First-principles data

Q: What does ωB97X-D3(BJ) give for gaseous TiH(vinyl)3 (name: hydridotrivinyltitanium)?
A: The distance from central Ti to ligand H is 1.750 Å, the distance from central Ti to ligand C is 2.011 Å, the angle between two Ti–C bonds is 95 degrees and the C–Ti–H angle is 121 degrees.